First-principles data

crystal  space group  theory  states at the Fermi level [per eV per atom]
AgGa  Pmmn  r²SCAN  0.25
CuInS2  R3m  r²SCAN  0.089
CaRhGa2  Pnma  r²SCAN  0.31
MgIr4Ga3  P4/mmm  r²SCAN  0.14
Ca8PdAu2  C2/m  r²SCAN  0.63
Ta4NiAs  I422  r²SCAN  0.51
Y5Rh2Ge  I4/mcm  r²SCAN  0.88
Rh3IrGe4  Pm  r²SCAN  0.46